DFT results

Within DD-PBE0, Na₂CaHfTe₄ (sodium calcium hafnium telluride) in P2/m, no. 10 (+2% equibiaxial strain in (010), other strain components zero) is found to have a calculated band gap of 0.97 eV.